crystal, case, theory, result
third intermediate in the aqueous cleavage of the Si-Ge bond of Si(GeH3)F2-GeH3 (a cluster model of SiGe) by HF2⁻, "3 further explicit waters, etchant at 1 mol/L, associative path; at this point: with the bond broken and a new group on the center", ωB97M-V/SMD//B3LYP-D4, intrinsic atomic orbital partial charge on the central silicon atom 1.72 e; IAO partial charge of the leaving germanium atom -0.32 e
the third transition state in the aqueous cleavage of the Si-Si bond of SiH2(OH)-Si(OH)3 (a cluster model of silicon) by water, "3 further explicit waters, in pure water, associative path; at this point: 3 H transfers", ωB97M-V/SMD//B3LYP-D4, intrinsic atomic orbital partial charge on the central silicon atom 1.35 e; IAO partial charge of the leaving silicon atom 1.12 e
second intermediate in the aqueous cleavage of the Si-Si bond of Si(OSiH3)3-SiH3 (a cluster model of silicon under its native oxide) by OH⁻, "3 further explicit waters, etchant at 1 mol/L, associative path; at this point: with the bond broken and a new group on the center", ωB97M-V/SMD//B3LYP-D4, intrinsic atomic orbital partial charge on the central silicon atom 1.92 e; IAO partial charge of the leaving silicon atom -0.26 e
the second intermediate in the aqueous cleavage of the Si-Si bond of Si(OH)-Si under the dimer of a nine-atom cage cut from Si(100) and capped with H (a cluster model of silicon) by HF2⁻, "3 further explicit waters, etchant at 1 mol/L, associative path; at this point: with the bond broken and a new group on the center", ωB97M-V/SMD//B3LYP-D4, intrinsic atomic orbital partial charge on the central silicon atom 1.16 e; IAO partial charge of the leaving silicon atom -0.30 e; Wiberg bond index (WBI) for the new Si-F bond 0.61
third intermediate in the aqueous cleavage of the Si-Si bond of SiH2(OH)-Si(OH)3 (a cluster model of silicon) by HF2⁻, "3 further explicit waters, etchant at 1 mol/L, associative path; at this point: with the bond broken and a new group on the center", ωB97M-V/SMD//B3LYP-D4, intrinsic atomic orbital partial charge on the central silicon atom 1.46 e; IAO partial charge of the leaving silicon atom 0.81 e
second intermediate in the aqueous cleavage of the Si-Si bond of SiH2-SiH2 in the ring SiH2(SiH2)4 (a cluster model of amorphous silicon) by HF2⁻, "3 further explicit waters, etchant at 1 mol/L, associative path; at this point: with the bond broken and a new group on the center", ωB97M-V/SMD//B3LYP-D4, intrinsic atomic orbital partial charge on the central silicon atom 0.89 e; IAO partial charge of the leaving silicon atom -0.34 e; Wiberg bond index (WBI) for the new Si-F bond 0.55
second intermediate in the aqueous cleavage of the Si-H bond of Si(OSiH3)3-H (a cluster model of silicon's native oxide) by OH⁻, "3 further explicit waters, etchant at 1 mol/L, associative path; at this point: with the bond broken and a new group on the center", ωB97M-V/SMD//B3LYP-D4, intrinsic atomic orbital partial charge on the central silicon atom 1.93 e; IAO partial charge of the leaving hydrogen atom -0.56 e
third transition state in the aqueous cleavage of the Si-As bond of SiH2(OH)-AsH2 (a cluster model of arsenic-doped silicon) by OH⁻, "3 further explicit waters, etchant at 1 mol/L, associative path; at this point: H transfer", ωB97M-V/SMD//B3LYP-D4, intrinsic atomic orbital partial charge on the central silicon atom 1.35 e; IAO partial charge of the leaving arsenic atom -0.39 e
second intermediate in the aqueous cleavage of the Si-H bond of Si(OH)3-H by F⁻, "3 further explicit waters, etchant at 1 mol/L, associative path; at this point: with the bond broken and a new group on the center", ωB97M-V/SMD//B3LYP-D4, intrinsic atomic orbital partial charge on the central silicon atom 1.98 e; IAO partial charge of the leaving hydrogen atom -0.52 e; Wiberg bond index (WBI) for the new Si-F bond 0.60
third transition state (TS3) on the pathway in which OH⁻ attacks SiH(SiH3)2-GeH3 (a cluster representing SiGe) in water and cleaves its Si–Ge bond, "3 further explicit waters, etchant at 1 mol/L, associative path; at this point: H transfer", ωB97M-V/SMD//B3LYP-D4, intrinsic atomic orbital partial charge on the central silicon atom 0.68 e; IAO partial charge of the leaving germanium atom -0.10 e
intermediate in the aqueous cleavage of the Si-Ge bond of SiH2(GeH3)-GeH3 (a cluster model of SiGe) by water (helped by HF), "3 further explicit waters, etchant at 1 mol/L, direct path with no adduct; at this point: with the bond broken and a new group on the center", ωB97M-V/SMD//B3LYP-D4, intrinsic atomic orbital partial charge on the central silicon atom 0.86 e; IAO partial charge of the leaving germanium atom -0.30 e; Wiberg bond index (WBI) for the new Si-O bond 0.69
second intermediate in the aqueous cleavage of the Si-C bond of Si(OH)3-CH2SiH3 (a cluster model of SiC or SiCO) by HF with H3O⁺, "3 further explicit waters, etchant at 1 mol/L, its parts already together, dissociative path; at this point: with the bond broken and nothing in its place", ωB97M-V/SMD//B3LYP-D4, intrinsic atomic orbital partial charge on the central silicon atom 1.93 e; IAO partial charge of the leaving carbon atom -0.89 e
the third transition state in the aqueous cleavage of the Si-Si bond of SiH2(OH)-SiH2OH (a cluster model of silicon) by HF, "3 further explicit waters, etchant at 1 mol/L, associative path; at this point: 4 H transfers", ωB97M-V/SMD//B3LYP-D4, intrinsic atomic orbital partial charge on the central silicon atom 1.41 e; IAO partial charge of the leaving silicon atom 0.40 e
the second intermediate in the aqueous cleavage of the Si-H bond of Si(OSiH3)3-H (a cluster model of silicon's native oxide) by OH⁻ with N(CH3)4⁺, "3 further explicit waters, etchant at 1 mol/L, its parts already together, associative path; at this point: with the bond broken and a new group on the center", ωB97M-V/SMD//B3LYP-D4, intrinsic atomic orbital partial charge on the central silicon atom 1.91 e; IAO partial charge of the leaving hydrogen atom -0.51 e
third transition state (TS3) on the pathway in which HF2⁻ attacks Si(OH)3-GeH3 (a cluster representing SiGe) in water and cleaves its Si–Ge bond, "3 further explicit waters, etchant at 1 mol/L, associative path; at this point: H transfer", ωB97M-V/SMD//B3LYP-D4, intrinsic atomic orbital partial charge on the central silicon atom 1.99 e; IAO partial charge of the leaving germanium atom -0.15 e
third transition state in the aqueous cleavage of the Si-Ge bond of Si(GeH3)(OH)2-GeH3 (a cluster model of SiGe) by HO2⁻ (keeping its O-O bond), "3 further explicit waters, etchant at 1 mol/L, associative path; at this point: H transfer", ωB97M-V/SMD//B3LYP-D4, intrinsic atomic orbital partial charge on the central silicon atom 1.52 e; IAO partial charge of the leaving germanium atom -0.10 e
third transition state in the aqueous cleavage of the Si-Si bond of Si(OSiH3)(SiH3)2-SiH3 (a cluster model of silicon under its native oxide) by OH⁻, "3 further explicit waters, etchant at 1 mol/L, associative path; at this point: H transfer", ωB97M-V/SMD//B3LYP-D4, intrinsic atomic orbital partial charge on the central silicon atom 1.03 e; IAO partial charge of the leaving silicon atom -0.10 e
third transition state in the aqueous cleavage of the Si-Si bond of Si(SiH3)(PH2)(OH)-SiH3 (a cluster model of silicon with phosphorus) by F⁻, "3 further explicit waters, etchant at 1 mol/L, associative path; at this point: H transfer", ωB97M-V/SMD//B3LYP-D4, intrinsic atomic orbital partial charge on the central silicon atom 1.24 e; IAO partial charge of the leaving silicon atom -0.06 e
second intermediate in the aqueous oxidation of the Si-Sn bond of Si(OH)3-SnH3 (a cluster model of SiGeSn) by peracetic acid, "3 further explicit waters, etchant at 1 mol/L, multistep oxidation; at this point: with the bond broken and a new group on the center", ωB97M-V/SMD//B3LYP-D4, intrinsic atomic orbital partial charge on the central silicon atom 1.96 e; IAO partial charge of the leaving tin atom 0.01 e
the third intermediate in the aqueous cleavage of the Si-Si bond of Si(SiH3)F2-SiH3 (a cluster model of silicon) by water (helped by ethylenediamine), "3 further explicit waters, etchant at 1 mol/L, associative path; at this point: with the bond broken and a new group on the center", ωB97M-V/SMD//B3LYP-D4, intrinsic atomic orbital partial charge on the central silicon atom 1.60 e; IAO partial charge of the leaving silicon atom -0.32 e; Wiberg bond index (WBI) for the new Si-O bond 0.99
intermediate in the aqueous cleavage of the Si-Si bond of Si(BH3⁻)(SiH3)(OH)-SiH3 (a cluster model of silicon with boron) by water, "3 further explicit waters, in pure water, direct path with no adduct; at this point: with the bond broken and a new group on the center", ωB97M-V/SMD//B3LYP-D4, intrinsic atomic orbital partial charge on the central silicon atom 1.12 e; IAO partial charge of the leaving silicon atom -0.26 e
INT2 for Si–Ge bond cleavage in SiH3-GeH3 (SiGe cluster model) by aqueous HF2⁻, "3 further explicit waters, etchant at 1 mol/L, associative path; at this point: with the bond broken and a new group on the center", ωB97M-V/SMD//B3LYP-D4, intrinsic atomic orbital partial charge on the central silicon atom 1.08 e; IAO partial charge of the leaving germanium atom -0.39 e; Wiberg bond index (WBI) for the new Si-F bond 0.56
the fourth transition state in the aqueous cleavage of the Si-Si bond of SiH2(SiH3)-SiH3 (a cluster model of silicon) by F⁻, "1 further explicit water, etchant at 1 mol/L, associative path; at this point: H transfer", ωB97M-V/SMD//B3LYP-D4, intrinsic atomic orbital partial charge on the central silicon atom 0.90 e; IAO partial charge of the leaving silicon atom -0.08 e
second intermediate species formed as HF splits the silicon–germanium bond of Si(OH)3-GeH3 (a cluster mimicking SiGe) in aqueous solution, "3 further explicit waters, etchant at 1 mol/L, associative path; at this point: with the bond broken and a new group on the center", ωB97M-V/SMD//B3LYP-D4, intrinsic atomic orbital partial charge on the central silicon atom 2.01 e; IAO partial charge of the leaving germanium atom -0.29 e; Wiberg bond index (WBI) for the new Si-F bond 0.62
third transition state in the aqueous cleavage of the Si-H bond of Si(GeH3)2(OH)-H (a cluster model of SiGe) by F⁻, "3 further explicit waters, etchant at 1 mol/L, associative path; at this point: 2 H transfers", ωB97M-V/SMD//B3LYP-D4, intrinsic atomic orbital partial charge on the central silicon atom 1.17 e; IAO partial charge of the leaving hydrogen atom -0.53 e
the third transition state in the aqueous cleavage of the Si-Si bond of SiH2(OH)-Si(SiH3)3 (a cluster model of silicon) by F⁻, "3 further explicit waters, etchant at 1 mol/L, associative path; at this point: H transfer", ωB97M-V/SMD//B3LYP-D4, intrinsic atomic orbital partial charge on the central silicon atom 1.42 e; IAO partial charge of the leaving silicon atom -0.34 e
third transition state (TS3) on the pathway in which OH⁻ attacks SiHF2-GeH3 (a cluster representing SiGe) in water and cleaves its Si–Ge bond, "3 further explicit waters, etchant at 1 mol/L, associative path; at this point: H transfer", ωB97M-V/SMD//B3LYP-D4, intrinsic atomic orbital partial charge on the central silicon atom 1.78 e; IAO partial charge of the leaving germanium atom -0.22 e
fourth intermediate in the aqueous cleavage of the Si-Ge bond of SiF3-GeH3 (a cluster model of SiGe) by OH⁻, "3 further explicit waters, etchant at 1 mol/L, associative path; at this point: with the bond broken and a new group on the center", ωB97M-V/SMD//B3LYP-D4, intrinsic atomic orbital partial charge on the central silicon atom 2.02 e; IAO partial charge of the leaving germanium atom -0.35 e
the second intermediate in the aqueous cleavage of the Si-Ge bond of Si(SiH3)2(OH)-GeH3 (a cluster model of SiGe) by HF, "3 further explicit waters, etchant at 1 mol/L, associative path; at this point: with the bond broken and a new group on the center", ωB97M-V/SMD//B3LYP-D4, intrinsic atomic orbital partial charge on the central silicon atom 1.08 e; IAO partial charge of the leaving germanium atom -0.32 e; Wiberg bond index (WBI) for the new Si-F bond 0.57
the second intermediate in the aqueous cleavage of the Si-Ge bond of SiH2(OH)-Ge(SiH3)3 (a cluster model of SiGe) by HF, "3 further explicit waters, etchant at 1 mol/L, associative path; at this point: with the bond broken and a new group on the center", ωB97M-V/SMD//B3LYP-D4, intrinsic atomic orbital partial charge on the central silicon atom 1.43 e; IAO partial charge of the leaving germanium atom -0.64 e; Wiberg bond index (WBI) for the new Si-F bond 0.59
"second transition state in the aqueous cleavage of the Si-Ge bond of SiH-Ge at a corner of a ten-atom cage cut from silicon and capped with H, as on a (111) face, with Si elsewhere (a cluster model of SiGe) by OH⁻", "3 further explicit waters, etchant at 1 mol/L, direct path with no adduct; at this point: H transfer", ωB97M-V/SMD//B3LYP-D4, intrinsic atomic orbital partial charge on the central silicon atom 0.71 e; IAO partial charge of the leaving germanium atom -0.16 e
third transition state in the aqueous cleavage of the Si-Si bond of Si(OH)2F-SiH3 (a cluster model of silicon) by OH⁻, "3 further explicit waters, etchant at 1 mol/L, associative path; at this point: H transfer", ωB97M-V/SMD//B3LYP-D4, intrinsic atomic orbital partial charge on the central silicon atom 1.96 e; IAO partial charge of the leaving silicon atom -0.05 e